First-principles data

Crystal, Space group, System, Theory, Remark, Result, observed
Co1 Cr1 Mn2, "Fm-3m, No. 225", under biaxial strain of +1.6% in the (110) plane, DFT-LDA, doubtful, volume 10.9 Å³/atom, -
Co5 Fe2 Ni3, "P3m1, No. 156", -, r2SCAN meta-GGA, -, volume 10.9 Å³/atom, -
NbPt2, Fd-3m, -, HSE12, without LO-TO splitting, highest zone-center phonon 308 cm-1, -
C1 Mo3 N1 Ru1, "Imm2, No. 44", under uniaxial strain of +1% in the [100] direction, r2SCAN meta-GGA, -, volume 12.1 Å³/atom, -
Ca1 Fe1 N2 Sr1, "C2/m, No. 12", under uniaxial strain of -0.75% in the [100] direction, DFT (PBEsol), -, magnetic moment 0.00 μB/atom, -
In4 Mg1 O8 Zn1, "Amm2, No. 38", -, DFT (PBEsol), -, formation energy -1.68 eV/atom, -
C4H3P3, "Pc, No. 7", -, r2SCAN+D4, -, formation energy 0.38 eV/atom, -
BeHg3Te3S, R3m, -, TPSS, doubtful: it includes the strain energy of another functional's geometry, formation energy -0.17 eV/atom, -
Pb3S2Te, C2/m, C2/m order, AM05, doubtful: it includes the strain energy of another functional's geometry, energy relative to the C2/c order -9.704 meV/atom, -
Al4 Ba2 Ga3 Ge1, "P-4m2, No. 115", under biaxial strain of +3% in the (001) plane, DFT (PBEsol), -, "density of states within about 0.2 eV of the Fermi level 0.280 states/eV per atom; mean in-plane stress, positive in tension 2.751 GPa", -
BiSbTe, P4/nmm, -, DFT (PBEsol), -, density of states within about 0.2 eV of the Fermi level 0.372 states/eV per atom, -
As5 In6 P1, "R3, No. 146", -, PET-MAD-S 1.6 (machine-learned potential), -, bulk modulus 58 GPa, -
MnAgIn2Te4, I-42m, +3% biaxial strain in the (001) plane, DFT (PBEsol), -, volume 33.3 Å³/atom, -
Au1 In5 Sc1, "P4/mmm, No. 123", -, r2SCAN meta-GGA, -, density of states within about 0.2 eV of the Fermi level 0.396 states/eV per atom, -
Mn1 Pr1 Sn2 Ti1, "I-4m2, No. 119", -, mBEEF, doubtful, density of states within about 0.2 eV of the Fermi level 0.958 states/eV per atom; spin polarisation near the Fermi level 10.24 %; largest spin moment on one atom 3.643 μB, -
At1 K1, "P63/mmc, No. 194", -, HSE06+BSE, -, binding energy of the lowest direct exciton 0.779 eV; energy of the lowest bright exciton 3.134 eV; refractive index at 589 nm with excitons 1.972, -
As4 Cd2 Si1 Sn1, "I-42m, No. 121", -, PET-MAD-S 1.6 (machine-learned potential), -, volume 26.2 Å³/atom, -
N4 Rb2 Ti1 W1, "I-4, No. 82", with the lattice vectors of K2TiWN4, HSE06 hybrid DFT, -, computed band gap 2.86 eV, -
C16H10HgN4O2, "P-1, No. 2", -, HSE06+D3(BJ), -, computed smallest direct gap 2.751 eV, -
Bi2 Ni8 P1, "Immm, No. 71", -, AM05, -, density of states within about 0.4 eV of the Fermi level 0.872 states/eV per atom, -
Pd2 Te1, "P63/mmc, No. 194", -, HSE06 hybrid DFT, -, formation energy -0.40 eV/atom, -
Mg2 O7 Ta2, "C2/m, No. 12", with the lattice vectors of Mg2V2O7, DFT (PBEsol), -, mean distance to the nearest neighbour 1.858 Å; mean distance from the Ta site to its 4 nearest neighbours 1.844 Å, -
Ti3FeO6, Cmc21, -, DFT (PBEsol), -, largest spin moment on one atom 2.876 μB, -
PdSn, Pnma, "+1.6% uniaxial strain along [010], other dimensions held", SOGGA, -, computed band gap 0.00 eV, "unstrained PdSn (B31, Pnma): band gap = 0 eV (a metal, no gap)"
Ge2Si, P63/mmc, -, r2SCAN meta-GGA, -, volume 17.4 Å³/atom, -
In2 S2 Se3 Zn2, "P-3m1, No. 164", -, rev-vdW-DF2, -, volume 23.7 Å³/atom, -
In3 Mg2 Mn1 S8, "R-3m, No. 166", -, r2SCAN meta-GGA, -, magnetic moment 0.29 μB/atom, -
Nb1 W1, "R-3m, No. 166", -, r2SCAN meta-GGA, -, density 13.24 g/cm³; mean distance to the nearest neighbour 2.803 Å; lattice constant a 2.803 Å; lattice constant c 15.30 Å; shortest distance from W to another atom 2.803 Å, -
2H-WTe2, "P63/mmc, No. 194", with the lattice vectors of ReTe2, r2SCAN meta-GGA, -, computed smallest direct gap 0.699 eV, -
S6 Sn2 Zr1, "P-31m, No. 162", -, rev-vdW-DF2, -, lowest optical phonon at the zone centre (negative if imaginary) -45.72 cm⁻¹, -
Ca1 O4 Sr1 Ti1, "Cmcm, No. 63", -, r2SCAN meta-GGA, doubtful, hole mass (harmonic mean over directions) 1.430 m_e, -
Cd1 N4 Sr1 Ti2, "P4mm, No. 99", -, MACE-MPA-0+D3(BJ) (machine-learned potential), -, formation energy -1.12 eV/atom, -